Calculated properties

compound  symmetry  method  remark  energy of mixing from RbMgF3 and NaMgF3 in the Pm-3m structure [meV/atom]
ordered Rb0.5Na0.5MgF3  P4/mmm  HSE06  doubtful: it includes the strain energy of another functional's geometry  6.919